{"formula": "cubic Mo (molybdenum)", "sg": "Im-3m", "xc": "AM05", "density of states within about 0.2 eV of the Fermi level [states/eV per atom]": 0.613, "mean Fermi velocity [10⁵ m/s]": 8.047}
{"formula": "rhombohedral CaS₂C₂O₆F₆", "sg": "R-3", "case": "biaxially strained by +1.2% in the (0001) plane", "xc": "r2SCAN+D3(BJ)", "remark": "doubtful: the pseudopotential, basis or grid may have caused an error", "volume [Å³/atom]": 14.8}
{"formula": "rhombohedral MgNi₂AgSc₄", "sg": "R-3m", "xc": "LDA", "remark": "doubtful: it includes the strain energy of another functional's geometry", "formation energy [eV/atom]": -0.23}
{"formula": "tetragonal Nb₂BaSrO₆", "sg": "P4/mmm", "xc": "PBEsol", "volume [Å³/atom]": 13.2}